1. CdHgSSe [Pmm2]: PET-OMat-S (machine-learned potential) mean atomic volume 28.4 Å^3/atom